Simulation summary

compound  space group  lab value  functional  remark  result
cubic W3Ge  Pm-3n  -  r²SCAN  -  lowest zone-center optical phonon frequency (negative if imaginary) 103.8 cm-1
monoclinic Sr2Ca2Zn2Bi3As  Cm  -  PET-OMat-S (machine-learned potential)  -  E_f -0.74 eV per atom
tetragonal Na3AuI2  I4/mmm  -  DFT-LDA  -  V/N 28.6 Å³ per atom
tetragonal InAlSn2  P4/mmm  -  GGA-PBEsol  -  compression modulus 51 GPa
triclinic BaLaZnNbO6  P1  -  MGGAC  -  calculated band gap E_g 3.76 eV
AlB2-type titanium diboride  -  resistivity 7 μΩ cm  GGA-PBEsol  -  electron-phonon resistivity at 300 K 6.4 micro-ohm cm
monoclinic HfPt2Se5Te  Cm  -  rVV10  doubtful: the gap is so narrow that the bands may be inverted  m_e* 0.93 m_0
trigonal nickel gallate  P-3m1  -  rVV10  -  C13 67.40 GPa; C33 97.09 GPa; C44 38.83 GPa; polycrystalline Poisson's ratio ν (Hill average) 0.303